Computed values

formula; symmetry; functional; density of electronic states g(E) within roughly 0.2 eV on either side of the Fermi level [states/eV per atom]; Fermi-surface average of v_F [10⁵ m/s]; Voigt–Reuss–Hill shear modulus [GPa]; Young's modulus (Voigt–Reuss–Hill average) [GPa]; C11 [GPa]; C12 [GPa]
AlCuPtNb; F-43m, #216; GGA-PBEsol; 0.603; 4.057; 33.55; 95.17; 207.0; 188.6
Zn2Ge; Fm-3m, #225; HSE06; 0.156; 10.69; 26.12; 69.42; 91.88; 55.43